{"formula": "Hg3SiSe2F6", "sg": "P-3m1", "xc": "r2SCAN+rVV10 shifted to the HSE06 gap", "direct-transition absorption onset at α = 1 × 10⁴ cm⁻¹ [eV]": 4.26, "computed absorption onset relative to the band gap [eV]": 0.38, "direct-transition absorption onset at α = 10 × 10⁴ cm⁻¹ [eV]": 4.37, "direct absorption coefficient at 589 nm [per μm]": 0.00, "photovoltaic efficiency limit of a 0.5 μm film from direct optical transitions [%]": 0.0}